Computed values

crystal  space group  case  method  remark  result
Ag2TcBr6  -  two-dimensional structure  DFT-PBEsol  -  DOS within ~0.4 eV of E_F 0.830 states/eV per atom
YCo4Sn6 (0 0 1) surface  I-42m  slab thickness = 13.9 Å  DFT (LDA)  -  work function φ 4.85 eV
Zr2Ge (1 0 1) surface  I4/mcm  slab thickness = 10.4 Å  MS-B86bl  doubtful: it includes the strain energy of another functional's geometry  surface energy σ 1.90 J/m^2
LaCoAl  Pbcm  palladium on the cobalt site (PdCo), 1/8 substitution  MACE-MPA-0 (machine-learned potential)  -  substitutional energy -1.18 eV
Ca3Al2Ge4 (0 1 0) surface  C2/m  slab thickness = 6.1 Å  PET-OMat-S (machine-learned potential)  -  surface energy σ 0.81 J/m^2
Ti2WAl9  Fmmm  -  r²SCAN+SOC  doubtful: it includes the strain energy of another functional's geometry  enthalpy of formation -0.37 eV atom⁻¹
TaMo3Se7Te  P3m1  phosphorus on the tellurium site (PTe), 1/4 substitution  DFT (LDA)  doubtful: the cells may differ in a second way, such as a distortion that only some of them made, so their differences needn't come from the stated change  DOS within ~0.4 eV of E_F 0.329 states/eV per atom
Sr2Ru2As2N  C2/m  Sb substituting for As, 1 in 8  DFT-PBEsol  -  DOS within ~0.4 eV of E_F 0.495 states/eV per atom
Ta4RhCo (1 0 1) surface  P4/mcc  slab thickness = 5.8 Å  DFT-HSE06  -  DOS within ~0.2 eV of E_F 0.648 states/eV per atom
HfCrP (0 0 1) surface  Pnma  slab thickness = 7.5 Å  DFT-PBEsol  -  average nearest-neighbour interatomic distance 2.455 angstrom; slab thickness between the outermost nuclei 6.100 angstrom; shortest interatomic contact 2.362 angstrom
YCdGa  Cmcm  -  DFT-PBEsol  -  atomic volume 21.6 Å^3/atom
Ba2PdCu3Sb4  C222  germanium on the antimony site (GeSb) (site 2 of 3), 1/12 substitution  PET-OMat-S (machine-learned potential)  -  substitutional energy 0.22 eV
ZrAgZn2  P4/mmm  tungsten on the zirconium site (WZr), 1/8 substitution  DFT-HSE06  doubtful: it includes the strain energy of another functional's geometry  substitutional energy 1.48 eV
Sc7CBr12  R3  -  HSE12s  doubtful: the cells may differ in a second way, such as a distortion that only some of them made, so their differences needn't come from the stated change  DOS within ~0.4 eV of E_F 0.307 states/eV per atom
Sn3GeS4Se4  Pm  -  OFR2  doubtful: it includes the strain energy of another functional's geometry  enthalpy of formation -0.38 eV atom⁻¹
orthorhombic perovskite ZnGeO3  -  silver on the germanium site (AgGe), 1/8 substitution  DFT-r2SCAN  -  substitutional energy 6.71 eV